Computed values

When In1 N2 Sc1 (#156) is calculated with DFT (PBEsol), the formation enthalpy is -0.92 eV/atom.